CoSnY(101) surface (Pnma) by DFT-r2SCAN (remark: on (101), O next to Y, H to Co and Y) -> energy of H2O's fragments side by side in r2SCAN -2.40 eV
Bi4CaTi3(0001) surface (P-3m1), slab: large by learned potential, on a structure that it relaxed and DFT didn't -> adsorption energy of CO by a learned potential, on a structure that it relaxed and DFT didn't -0.143 eV
ThGeO4 (I41/a), (001) surface by DFT-r2SCAN -> surface energy 1.08 J/m²
AgBO4Zn2 (P2_1/c) by DFT-r2SCAN -> shear modulus 24 GPa, Young's modulus 66 GPa
P2S8Zn3(212) surface (P-4n2) by DFT-r2SCAN (remark: perhaps lowered by a distortion) -> surface energy 0.41 J/m²
LuAM (Lu4Al2O9) (P2_1/c) by DFT-r2SCAN -> density 7.70 g/cm³, energy above competing phases 41 meV/atom, cohesive energy 7.00 eV/atom
O3RaZn2 (Immm) by mBJ -> computed band gap in mBJ 2.91 eV
BaAg2SiS4 (I222) by an optimally tuned hybrid (PBE-based, with a spin-orbit correction) -> computed excess of the least direct gap over the band gap, by the optimally tuned hybrid 0.30 eV